Computed values

With r2SCAN+rVV10, we obtain for an In substitutional on Cd (In_Cd) in Ba₂CdSe₃ (Pnma) (substitution level 1/8) (remark: doubtful) a substitution energy of 0.85 eV. Calculations on a neutral Ti-on-W antisite defect (Ti_W) (site 1 of 3) in Hf₃Ti₂W₃C₄ (P3m1) (48-atom simulation cell, with respect to the elemental phases) with r2SCAN+rVV10+SOC (remark: doubtful: it includes the strain energy of another functional's geometry) yield a formation energy of -2.42 eV. With BLYP, we obtain for NiAuSn4 (P4/mmm) a density of states within about 0.4 eV of the Fermi level of 0.565 states/eV per atom. With rVV10, we obtain for a two-dimensional crystal of SbAsTe₃ (C2/m) (layer count 2) an electron affinity of 4.48 eV. Calculations on ZnSnBi₂ (110) (I4̄2d) (9.1 Å thin film) with r²SCAN yield an electron affinity of 4.26 eV. With PBEsol, we obtain for Fe3C (Pnma) (remark: doubtful) a density of states within about 0.4 eV of the Fermi level of 0.985 states/eV per atom. With B3LYP, we obtain for Ge substituting for Te in HgTe (P3221) (8.33% Ge) (remark: doubtful) a calculated widest gap near the Fermi level of 0.883 eV. When undoped HgTe (phase not stated) is measured, the band gap is 0.0 eV (zero-gap material). Calculations on a Ga substitutional on In (Ga_In) (14-fold site) in Ca₄MgIn₃ (R3̄m) (substitution level 1/12) with vdW-DF-cx (remark: doubtful: it includes the strain energy of another functional's geometry) yield a substitution energy of 0.17 eV.